## cubic indium phosphide (#216), glide on (111) with slip vector 1/2[1$\bar{1}$0], in the shuffle set, with 10×10²⁰ free holes per cm³
PBEsol on r2SCAN geometries results
remark: not checked against measurements
γ$_{usf}$ with in-plane atomic positions held fixed and relaxation along the plane normal: 863 mJ/m²

## SiC (F-43m), slip by 1/6[11-2] on (111), in the glide set, under 2% compressive biaxial strain in the plane
HSE06 on r2SCAN geometries results
remark: not checked against measurements
γ$_{usf}$ with in-plane atomic positions held fixed and relaxation along the plane normal: 3463 mJ/m²
generalized stacking fault energy (GSFE) at the end of the slip path, relaxed only normal to the fault plane: -12.8 mJ/m²